DFT results

formula & case & functional & result \\
\hline
an intermediate of the gas-phase ligand exchange Ni(tmeda)Cl2 + BH3 → NiH(tmeda)Cl + BH2Cl & triplet, with both the old and the new bonds; tmeda: tetramethylethylenediamine & ωB97X-D3(BJ) (ωB97X-V for some structures) & relative entropy at 298 K and 1 bar (vs. separated reactants) -150.8 J/(mol K) \\
ligand-exchange intermediate for NbCl5(g) + Al(C2H5)3(g) → Nb(C2H5)Cl4(g) + Al(C2H5)2Cl(g) & singlet state, after bond formation but before bond cleavage & ωB97X-D3(BJ) & relative entropy at 298 K and 1 bar (vs. separated reactants) -203.7 J/(mol K); length of the additional Nb-H bond between the two reactants 2.17 Å; Nb–H Mayer BO (additional inter-reactant bond) 0.15; overall charge on the first reactant's atoms by Hirshfeld (stockholder) partitioning 0.05 e \\
gas-phase association complex of HfCl4 and SiH3NHSiH3 preceding formation of Hf(N(SiH3)2)Cl3 with loss of HCl & singlet; second reactant: a molecular model of an imide bridge; surface modeled: silicon nitride & ωB97X-D3(BJ) & relative entropy at 298 K and 1 bar (vs. separated reactants) -181.1 J/(mol K); overall charge on the first reactant's atoms by Hirshfeld (stockholder) partitioning -0.14 e \\
the product complex of the gas-phase abstraction Nb(CH3)3Cl2 + H → Nb(CH3)3Cl + HCl & doublet & ωB97X-D3(BJ) & relative entropy at 298 K and 1 bar (vs. separated reactants) -45.3 J/(mol K); overall charge on the first reactant's atoms by Hirshfeld (stockholder) partitioning -0.16 e; N_α − N_β on the first reactant fragment 1.00 \\
reactant complex of the gas-phase ligand exchange WO2Cl2 + SiH3N(CH3)2 → WO2(N(CH3)2)Cl + SiH3Cl & spin multiplicity 1 & ωB97X-D3(BJ) & relative entropy at 298 K and 1 bar (vs. separated reactants) -198.0 J/(mol K); overall charge on the first reactant's atoms by Hirshfeld (stockholder) partitioning -0.25 e \\
prereaction complex for gas-phase formation of RuH(NH2)(CO)3 from Ru(CO)3 and NH3 by oxidative addition (OA) & spin multiplicity 1 & ωB97X-D3(BJ) & relative entropy at 298 K and 1 bar (vs. separated reactants) -143.1 J/(mol K); overall charge on the first reactant's atoms by Hirshfeld (stockholder) partitioning -0.25 e \\
ligand-exchange intermediate for TiCl4(g) + AlI3(g) → TiCl3I(g) + AlClI2(g) & singlet state, after bond formation but before bond cleavage & ωB97X-D3(BJ) & relative entropy at 298 K and 1 bar (vs. separated reactants) -159.0 J/(mol K); overall charge on the first reactant's atoms by Hirshfeld (stockholder) partitioning -0.02 e \\
association complex formed by AlH(CH3)2 and SiH2I2 in the gas phase before they exchange ligands to yield AlH(CH3)I and SiH2ICH3 & spin multiplicity 1 & ωB97X-D3(BJ) & relative entropy at 298 K and 1 bar (vs. separated reactants) -160.3 J/(mol K); overall charge on the first reactant's atoms by Hirshfeld (stockholder) partitioning -0.24 e \\
reactant complex of the gas-phase reaction Al(CH3CH(CH3)O)(CH3)2 + Si(O)(OSiH3)3 → Al(CH3C(CH3)O)(CH3)2 + Si(OH)(OSiH3)3 & doublet; second reactant: a molecular model of a non-bridging oxygen, which is an Si-O radical; surface modeled: silica & ωB97X-D3(BJ) & relative entropy at 298 K and 1 bar (vs. separated reactants) -232.4 J/(mol K); length of the additional Al-O bond between the two reactants 1.72 Å; Al–O Mayer BO (additional inter-reactant bond) 1.01; overall charge on the first reactant's atoms by Hirshfeld (stockholder) partitioning 0.35 e; N_α − N_β on the first reactant fragment 0.98 \\
ligand-exchange intermediate for TiBr4(g) + AlI3(g) → TiBr3I(g) + AlBrI2(g) & singlet state, after bond formation but before bond cleavage & ωB97X-D3(BJ) & relative entropy at 298 K and 1 bar (vs. separated reactants) -163.2 J/(mol K); overall charge on the first reactant's atoms by Hirshfeld (stockholder) partitioning 0.02 e \\
reactant complex of the gas-phase protolysis Pt(CH3)2(cod) + HCOOH → Pt(HCOO)(CH3)(cod) + CH4 & singlet; cod: 1,5-cyclooctadiene & ωB97X-D3(BJ) & relative entropy at 298 K and 1 bar (vs. separated reactants) -149.4 J/(mol K); overall charge on the first reactant's atoms by Hirshfeld (stockholder) partitioning 0.04 e \\
prereaction complex for gas-phase formation of W(SiH2Cl)Cl(CO)5 from W(CO)5 and SiH2Cl2 by oxidative addition (OA) & spin multiplicity 1 & ωB97X-D3(BJ) & relative entropy at 298 K and 1 bar (vs. separated reactants) -166.8 J/(mol K); length of the additional W-H bond between the two reactants 1.78 Å; W–H Mayer BO (additional inter-reactant bond) 0.47; overall charge on the first reactant's atoms by Hirshfeld (stockholder) partitioning 0.14 e \\
product complex of the gas-phase reaction MoO2Br2 + Si(OCH3)(OSiH3)3 → MoO2(OSi(OSiH3)3)Br + CH3Br & singlet; second reactant: a molecular model of a methoxy group; surface modeled: silica & ωB97X-D3(BJ) & relative entropy at 298 K and 1 bar (vs. separated reactants) -208.3 J/(mol K); overall charge on the first reactant's atoms by Hirshfeld (stockholder) partitioning 0.15 e \\
intermediate of the gas-phase oxidative addition Ru(chd)(CO)2 + HCl → RuH(chd)Cl(CO)2 & singlet, with both the old and the new bonds; chd: 1,3-cyclohexadiene & ωB97X-D3(BJ) & relative entropy at 298 K and 1 bar (vs. separated reactants) -133.8 J/(mol K); overall charge on the first reactant's atoms by Hirshfeld (stockholder) partitioning -0.02 e \\
the reactant complex of the gas-phase protolysis Ga(C2H5)3 + N2H4 → Ga(NH2NH)(C2H5)2 + C2H6 & singlet & ωB97X-D3(BJ) & relative entropy at 298 K and 1 bar (vs. separated reactants) -168.0 J/(mol K); overall charge on the first reactant's atoms by Hirshfeld (stockholder) partitioning -0.25 e \\
the reactant complex of the gas-phase protolysis Ir(acac)(CO)2 + HCOOH → Ir(HCOO)(CO)2 + Hacac & singlet; Hacac: acetylacetone (enol), acac: acetylacetonate & ωB97X-D3(BJ) & relative entropy at 298 K and 1 bar (vs. separated reactants) -146.7 J/(mol K); overall charge on the first reactant's atoms by Hirshfeld (stockholder) partitioning 0.08 e \\
product complex of the gas-phase reaction Hf(CH3)2Cp2 + SiCl(OSiH3)3 → Hf(CH3)Cp2Cl + Si(CH3)(OSiH3)3 & singlet; second reactant: a molecular model of a chloride; surface modeled: silica & ωB97X-D3(BJ) & relative entropy at 298 K and 1 bar (vs. separated reactants) -217.8 J/(mol K); overall charge on the first reactant's atoms by Hirshfeld (stockholder) partitioning 0.22 e \\
the product complex of the gas-phase protolysis Cu(hfac)(vtms) + HCl → Cu(vtms)Cl + Hhfac & singlet; Hhfac: hexafluoroacetylacetone (enol), hfac: hexafluoroacetylacetonate, vtms: vinyltrimethylsilane, SiC5H12 & ωB97X-D3(BJ) & relative entropy at 298 K and 1 bar (vs. separated reactants) -134.5 J/(mol K); overall charge on the first reactant's atoms by Hirshfeld (stockholder) partitioning 0.24 e \\
reactant complex of the gas-phase abstraction CuI + H → Cu + HI & spin-1/2 state & ωB97X-D3(BJ) & relative entropy at 298 K and 1 bar (vs. separated reactants) -82.2 J/(mol K); length of the additional Cu-H bond between the two reactants 1.50 Å; Cu–H Mayer BO (additional inter-reactant bond) 0.85; overall charge on the first reactant's atoms by Hirshfeld (stockholder) partitioning 0.13 e; N_α − N_β on the first reactant fragment 0.76 \\
reactant complex of the gas-phase protolysis MoOF4 + HN(CH3)2 → MoO(N(CH3)2)F3 + HF & spin multiplicity 1 & ωB97X-D3(BJ) & relative entropy at 298 K and 1 bar (vs. separated reactants) -168.1 J/(mol K); overall charge on the first reactant's atoms by Hirshfeld (stockholder) partitioning -0.18 e \\
association complex formed by Co(CH2CHCH2)(CO)3 and AlCl3 in the gas phase before they exchange ligands to yield CoCl(CO)3 and Al(CH2CHCH2)Cl2 & spin multiplicity 1 & ωB97X-D3(BJ) & relative entropy at 298 K and 1 bar (vs. separated reactants) -187.2 J/(mol K); length of the additional Co-Al bond between the two reactants 2.56 Å; Co–Al Mayer BO (additional inter-reactant bond) 0.38; overall charge on the first reactant's atoms by Hirshfeld (stockholder) partitioning 0.38 e \\
association complex formed by ZrF4 and AlH(CH3)2 in the gas phase before they exchange ligands to yield ZrHF3 and Al(CH3)2F & spin multiplicity 1 & ωB97X-D3(BJ) & relative entropy at 298 K and 1 bar (vs. separated reactants) -167.9 J/(mol K); length of the additional Zr-C bond between the two reactants 2.39 Å; Zr–C Mayer BO (additional inter-reactant bond) 0.55; overall charge on the first reactant's atoms by Hirshfeld (stockholder) partitioning -0.07 e \\
intermediate of the gas-phase ligand exchange Ti(N(CH3)2)2Cl2 + AlH3 → TiH(N(CH3)2)Cl2 + AlH2(N(CH3)2) & singlet state, after bond formation but before bond cleavage & ωB97X-D3(BJ) & relative entropy at 298 K and 1 bar (vs. separated reactants) -179.3 J/(mol K); length of the additional Ti-Al bond between the two reactants 2.81 Å; Ti–Al Mayer BO (additional inter-reactant bond) 0.23; overall charge on the first reactant's atoms by Hirshfeld (stockholder) partitioning 0.11 e \\
reactant complex of the gas-phase protolysis Cu(acac)2 + N2H4 → Cu(NH2NH)(acac) + Hacac & doublet; Hacac: acetylacetone (enol), acac: acetylacetonate & ωB97X-D3(BJ) & relative entropy at 298 K and 1 bar (vs. separated reactants) -143.4 J/(mol K); overall charge on the first reactant's atoms by Hirshfeld (stockholder) partitioning -0.07 e; N_α − N_β on the first reactant fragment 1.00 \\
association complex formed by Ir(CH2CHCH2)(CO)3 and AlH3 in the gas phase before they exchange ligands to yield IrH(CO)3 and AlH2(CH2CHCH2) & spin multiplicity 1 & ωB97X-D3(BJ) & relative entropy at 298 K and 1 bar (vs. separated reactants) -157.5 J/(mol K); length of the additional Ir-Al bond between the two reactants 2.76 Å; Ir–Al Mayer BO (additional inter-reactant bond) 0.25; overall charge on the first reactant's atoms by Hirshfeld (stockholder) partitioning 0.40 e \\
reactant complex of the gas-phase reaction Zr(N(CH3)2)4 + Si(OH)(NH2)3 → Zr(OSi(NH2)3)(N(CH3)2)3 + HN(CH3)2 & singlet; second reactant: a molecular model of a silanol on nitride; surface modeled: silicon nitride & ωB97X-D3(BJ) & relative entropy at 298 K and 1 bar (vs. separated reactants) -212.0 J/(mol K); length of the additional Zr-N bond between the two reactants 2.53 Å; Zr–N Mayer BO (additional inter-reactant bond) 0.32; overall charge on the first reactant's atoms by Hirshfeld (stockholder) partitioning -0.07 e \\
gas-phase association complex of HF and cyclo-(OSiH2OSiH2) preceding formation of HOSiH2OSiH2F & singlet; second reactant: a molecular model of a siloxane ring of two Si; surface modeled: silica & ωB97X-D3(BJ) & relative entropy at 298 K and 1 bar (vs. separated reactants) -104.7 J/(mol K); overall charge on the first reactant's atoms by Hirshfeld (stockholder) partitioning -0.13 e \\
VH(O)Cl2···AlH2Cl product complex formed by gas-phase ligand exchange between VOCl3 and AlH3 & spin multiplicity 1 & ωB97X-D3(BJ) & relative entropy at 298 K and 1 bar (vs. separated reactants) -139.6 J/(mol K); length of the additional V-Al bond between the two reactants 2.64 Å; V–Al Mayer BO (additional inter-reactant bond) 0.29; length of the additional V-H bond between the two reactants 1.66 Å; V–H Mayer BO (additional inter-reactant bond) 0.64; length of the additional O-Al bond between the two reactants 1.82 Å \\
reactant complex of the gas-phase ligand exchange Cu(Me-amd) + SiH2Cl2 → CuCl + SiH2ClN(C(CH3)(NCH3))(CH3) & singlet; Me-amd: N,N'-dimethylacetamidinate & ωB97X-D3(BJ) & relative entropy at 298 K and 1 bar (vs. separated reactants) -160.0 J/(mol K); length of the additional Cu-Si bond between the two reactants 2.28 Å; Cu–Si Mayer BO (additional inter-reactant bond) 0.61; length of the additional Cu-H bond between the two reactants 1.55 Å; Cu–H Mayer BO (additional inter-reactant bond) 0.44; overall charge on the first reactant's atoms by Hirshfeld (stockholder) partitioning 0.08 e \\
product complex of the gas-phase reaction Ti(N(CH3)2)4 + C6H5OH → Ti(OC6H5)(N(CH3)2)3 + HN(CH3)2 & singlet; second reactant: a molecular model of a phenolic hydroxyl; surface modeled: an oxidised carbon mask, or a resist & ωB97X-D3(BJ) & relative entropy at 298 K and 1 bar (vs. separated reactants) -201.0 J/(mol K); overall charge on the first reactant's atoms by Hirshfeld (stockholder) partitioning 0.15 e \\
reactant complex of the gas-phase ligand exchange Ti(N(CH3)2)4 + Al(CH3)3 → Ti(N(CH3)2)3(CH3) + Al(N(CH3)2)(CH3)2 & spin multiplicity 1 & ωB97X-D3(BJ) & relative entropy at 298 K and 1 bar (vs. separated reactants) -222.6 J/(mol K); overall charge on the first reactant's atoms by Hirshfeld (stockholder) partitioning 0.35 e \\
the reactant complex of the gas-phase reaction MoOCl4 + B(OH)(OSiH3)2 → MoO(OB(OSiH3)2)Cl3 + HCl & singlet; second reactant: a molecular model of boron's hydroxyl; surface modeled: silica & ωB97X-D3(BJ) & relative entropy at 298 K and 1 bar (vs. separated reactants) -167.9 J/(mol K); overall charge on the first reactant's atoms by Hirshfeld (stockholder) partitioning -0.04 e \\